KTlGa2Te3(001) surface in No. 12 / r²SCAN+rVV10 / surface formation energy 0.31 J/m^2
YMg3Hf12C4N12 in No. 166 / r²SCAN / computed electronic band gap 0.00 eV
Nb4MoBe2Si in No. 140 / r²SCAN / atomic volume 14.7 Å³/atom
YAlF6 in No. 225 / PBE0 / atomic volume 15.7 Å³/atom
MnPdCu6 in No. 225, double counting: fixed, bands: r2scan, kelvin: 600 / r²SCAN+DMFT at 600 K with a fixed double counting (remark: sensitive to the assumed scattering) / paramagnetic PF (DMFT, 600 K) 35.8 μW/(cm K²)
Sb3AsO6 in No. 198 / HSE06 / magnetic moment 0.00 μ_B/atom
Cu2CdSiS4 in No. 121 / HSE06 / computed lowest direct bandgap 2.30 eV / crystallographic density Dx 4.23 g/cm³ / decomposition energy (negative if stable) -28 meV/atom; vs expt.: Cu2CdSiS4 (orthorhombic, Pmn21): band gap 2.45 eV; Cu2CdSiS4 (wurtz-stannite, Pmn21): density 4.258 g/cm³ (300 K, X-ray)
Sc5Ta2B12 in Immm, (112) surface / r²SCAN / electron work function 3.78 eV